VGe2 (vanadium germanide) (I4/mmm) by OFR2 → enthalpy of formation -0.1 eV atom⁻¹
TiInBr6 (titanium indium bromide) (R-3) by DFT-LDA → enthalpy of formation -1.4 eV atom⁻¹
Be8HfTi3 (Fmmm) by r2SCAN-L (remark: doubtful: it includes the strain energy of another functional's geometry) → enthalpy of formation -0.2 eV atom⁻¹
intermetallic Y4CoIrPd (P2/m) by HSE → enthalpy of formation -0.6 eV atom⁻¹
SnNbSe4 (C2/m) by revTPSS (remark: doubtful: it includes the strain energy of another functional's geometry) → enthalpy of formation -0.6 eV atom⁻¹
CaB2Se4 (I4/m) by PET-OMAD-S (machine-learned potential) → enthalpy of formation -0.6 eV atom⁻¹
Ti2CoPt2Si4 (titanium cobalt platinum silicide) (P-3m1) by MACE-MPA-0 (machine-learned potential) → enthalpy of formation -0.6 eV atom⁻¹
C4I2F6Te (C2/c) by AM05 (remark: doubtful: it includes the strain energy of another functional's geometry) → enthalpy of formation -0.7 eV atom⁻¹
TiSn2PtTe8 (titanium tin platinum telluride) (Cm) by rev-vdW-DF2 → enthalpy of formation -0.3 eV atom⁻¹
C3H3FN2O3 (P21/m) by rVV10 → enthalpy of formation -0.3 eV atom⁻¹
intermetallic CaLiGa3 (I-4m2) by DFT-LDA → enthalpy of formation -0.5 eV atom⁻¹
intermetallic TiCu3Al8 (C222) by PET-MAD-S 1.6 (machine-learned potential) → enthalpy of formation 0.0 eV atom⁻¹
MgGa2O4 (magnesium gallium oxide) (Cmce) by MACE-MPA-0 (machine-learned potential) → enthalpy of formation -2.2 eV atom⁻¹
intermetallic Ag2Cu4Al (R3m) by GGA-PBEsol → enthalpy of formation 0.1 eV atom⁻¹
Fe6AlGe (iron aluminum germanide) (P-6m2), FM state by optPBE-vdW → enthalpy of formation -0.1 eV atom⁻¹
intermetallic Ni2Cu2Sn3 (Amm2) by DFT-LDA → enthalpy of formation 0.0 eV atom⁻¹